First-principles data

[r²SCAN+rVV10] orthorhombic MgCa3Te4 (Cmmm, No. 65), (010) facet: surface energy = 0.44 J/m2
[r²SCAN] NdCuS2 (P21/c): bulk modulus = 81 GPa
[r²SCAN] orthorhombic FeRe2Si (Imm2, No. 44), (001) facet: surface energy = 2.54 J/m2
[r²SCAN] monoclinic barium monofluorophosphate (BaPO3F) (P21/c, No. 14): bulk modulus = 54 GPa